Simulation summary

r2SCAN+rVV10 gives the band of the rock of NH2 bonded to two Hf (2 modes per cell) at the reacting site before the step N-H* + MoO2Cl2 → N-MoO2Cl* + HCl on aminated monoclinic HfO2(001), with 3.8 bridging NH2 and 3.8 bridging OH per nm² (1.1 nm² cell) a band composition (share of the assigned motion) of 76 %.